DFT results

compound, space group, theory, remark, excess enthalpy over a mechanical mixture of I-42m BeCd3Te4 and I-42m BeHg3Te4 [meV/atom]
HgCd2BeTe4, I-42m, WC, doubtful: it includes the strain energy of another functional's geometry, 0.313